Simulation summary

Cu (Fm-3m); PBEsol; electronic density of states at the Fermi level N(EF): 0.297 states/eV per atom; average Fermi velocity: 11.00 10⁵ m/s; shear modulus (VRH average): 59.02 GPa; VRH Young's modulus: 158.3 GPa; elastic stiffness constant C11: 206.0 GPa; elastic stiffness constant C12: 145.9 GPa; vs observed: shear modulus 48 GPa (bulk), Young's modulus 124 GPa (bulk), C11 168.3 GPa (fcc), C12 121.4 GPa (A1, single crystal, 298 K, adiabatic)
W₃S₅Te, isolated sheet, isotropic in-plane strain of -0.75%; GFN1-xTB (tight binding); strain energy: 1.321 meV per atom; average in-plane stress (tensile positive): -0.957 N/m
Au₃Pb (No. 59); PET-MAD-S 1.6 (machine-learned potential); cell volume per atom: 22 Å^3/atom
In₂AlGaO₆ (No. 8), (100) in-plane biaxial strain of +4.5%; PBEsol; strain energy: 23.88 meV per atom; direction-averaged in-plane stress σip (positive for tension): 7.205 GPa
BiVS4 (P2/m), +1.5% uniaxial strain along [010], other dimensions held; LDA; largest atomic spin magnetic moment: 0.002 Bohr magnetons
Ga2Al3P5 (C2); PBEsol; lowest zone-center optical phonon frequency (negative if imaginary): 116.6 cm^-1; average high-frequency dielectric constant: 9.175; orientationally averaged refractive index in the long-wavelength limit: 3.029
TiMoCo₄ (No. 216); PET-OMat-S (machine-learned potential); lowest zone-center optical phonon frequency (negative if imaginary): -75.23 cm^-1
brookite (TiO₂), (010) in-plane biaxial strain of +1.6%; LDA+U; calculated band gap: 2.7 eV; vs observed: unstrained TiO2 (brookite, Pbca): band gap 3.2 eV
ZrTi₃V₂N₆ (No. 25); rSCAN (remark: doubtful: it includes the strain energy of another functional's geometry); ΔHf: -1.7 eV/atom
BiRuO₃ (No. 160); PBEsol; ΔHf: -0.9 eV/atom
TaVO₄ (No. 65); LDA; ΔHf: -3.1 eV/atom
CdZnSSe (No. 25); SevenNet-0 (machine-learned potential); cell volume per atom: 25 Å^3/atom
TiWAl₂ (No. 139); EAM (force field); compression modulus: 114 GPa
NaAgH₂O₂ (No. 6); revPBE (remark: doubtful: it includes the strain energy of another functional's geometry); ΔHf: -0.7 eV/atom
W₂VN₃ (No. 174); PET-OMat-S (machine-learned potential); shear modulus (VRH average): 101.5 GPa; VRH Young's modulus: 274.0 GPa; elastic stiffness constant C11: 409.9 GPa; elastic stiffness constant C12: 274.8 GPa; elastic stiffness constant C13: 183.5 GPa; elastic stiffness constant C33: 633.5 GPa
Nb₄AsP₃ (No. 8); PBEsol (remark: doubtful: it includes the strain energy of another functional's geometry); ΔHf: -1.0 eV/atom